[r2SCAN+rVV10] ZrNi4P2(0 0 1) slab (space group P42/mnm, no. 136), 7.1-Å-thick slab: workfunction = 4.6 eV
[hybrid DFT (HSE06)] NaMg2AlS4 (space group I-42m), (100) surface, 12.0 Å film: EA = 3.6 eV
[DFT-PBEsol] Sm2CN2O2, thin film exposing the (11-20) face, film thickness ~10 Å: density of states N(E) averaged over approximately EF ± 0.2 eV = 1.887 states/eV per atom, spin polarization P close to the Fermi level = 100 %, max. atomic spin moment ms = 4.950 μ_B
[hybrid DFT (HSE06)] Mg2In3GaO8 (space group R-3m, no. 166), neutral Ga-site vacancy (V(Ga)), simulation box of 56 atoms: theoretical largest eigenvalue gap in the neighborhood of the Fermi level = 2.776 eV, theoretical energy gap between occupied and unoccupied states = 0.323 eV, net magnetic moment of the simulation cell (spin only) = 3 μ_B, max. atomic spin moment ms = 0.433 μ_B
[hybrid DFT (HSE06)] NiYb, (010) film, about 10 Å thick, with Pt for the outermost Ni (remark: doubtful: this k-mesh is coarse for a metal): workfunction = 3.5 eV
[DFT (r2SCAN)] Y4Rh3Pd (space group P4/mmm, no. 123), neutral Rh-site vacancy (V(Rh)) (site 2 of 3), vs. pure elements, 32 atoms/cell: formation energy E_f = 1.8 eV
[DFT (r2SCAN)] Mo3Ru5(11-20) slab (space group P-6m2, no. 187), 6.8-Å-thick slab: surface formation energy = 3.0 J m⁻²
[DFT (r2SCAN)] Zr5Te6 (space group P-3m1, no. 164), substitutional P on the Te site (P(Te)) (site 3 of 3), on 1 of 18 sublattice sites: density of states N(E) averaged over approximately EF ± 0.4 eV = 0.555 states/eV per atom
[r2SCAN+SOC] BaCa2Mg (space group C2/m, no. 12), substitutional La on the Ba site (La(Ba)), on 1 of 8 sublattice sites (remark: doubtful: it includes the strain energy of another functional's geometry): energy of substitution = -0.1 eV
[PET-MAD-S 1.6 (machine-learned potential)] Pt5Se2S2 (space group Pc): cell volume per atom = 18 Å^3/atom
[HISS] Zr2CuAs4 (space group P-4m2, no. 115), neutral Zr on the Cu site (Zr(Cu)), simulation box of 28 atoms: density of states N(E) averaged over approximately EF ± 0.4 eV = 0.239 states/eV per atom
[SevenNet-l3i5+D3(BJ) (machine-learned potential)] Na2PdH4 (space group I4/mmm, no. 139), neutral Pd-site vacancy (V(Pd)), vs. pure elements, 28 atoms/cell: formation energy E_f = 1.8 eV
[PBEsol+DMFT] Ca2MnPd3As4 (space group P-4m2, no. 115), substitutional Cd on the Ca site (Cd(Ca)), on 1 of 8 sublattice sites: largest screened d-shell local moment in the paramagnetic phase = 3.685 μ_B, largest equal-time local magnetic moment of any d shell = 3.814 μ_B
[rVV10] TiSn3SAsSe6 (space group Cm, no. 8), widely separated impurity pair: density of states N(E) averaged over approximately EF ± 0.4 eV = 0.361 states/eV per atom
[vdW-DF2] Hf4VC5 (space group R-3m, no. 166): density of states N(E) averaged over approximately EF ± 0.4 eV = 0.272 states/eV per atom
[DFT (r2SCAN)] Ca3InN3(0001) slab (space group P63/m, no. 176), 5.0-Å-thick slab: surface formation energy = 0.6 J m⁻²